{"formula": "MnOSSr", "sg": "Cmc2_1", "xc": "r²SCAN", "electron occupation of the 3d subshell per manganese atom": 5.3, "DOS-weighted average of E − E_VBM over occupied Mn 3d states [eV]": -1.85, "electron occupation of the 2p subshell per oxygen atom": 5.3, "DOS-weighted average of E − E_VBM over occupied O 2p states [eV]": -3.27, "electron occupation of the 3p subshell per sulfur atom": 5.3, "DOS-weighted average of E − E_VBM over occupied S 3p states [eV]": -2.58}
{"formula": "Al2GaTe3", "sg": "C2/m", "xc": "r²SCAN+rVV10", "effective mass of holes at 6° to the a-axis [m_e]": 0.48, "effective mass of holes in the b direction [m_e]": 1.4, "hole effective mass at 6° from the normal to the ab plane [m_e]": 4.9}
{"formula": "MgMn2V4O12", "sg": "C2", "xc": "r²SCAN+U", "electron occupation of the 3d subshell per manganese atom": 5.1, "DOS-weighted average of E − E_VBM over occupied Mn 3d states [eV]": -3.24, "electron occupation of the 3d subshell per vanadium atom": 3.0, "DOS-weighted average of E − E_VBM over occupied V 3d states [eV]": -4.87, "electron occupation of the 2p subshell per oxygen atom": 4.9, "DOS-weighted average of E − E_VBM over occupied O 2p states [eV]": -4.61}
{"formula": "CHf2Se", "sg": "P6_3/mmc", "xc": "r²SCAN", "nearest-neighbour Hf–C distance [Å]": 2.30, "nearest-neighbour Hf–Se distance [Å]": 2.77}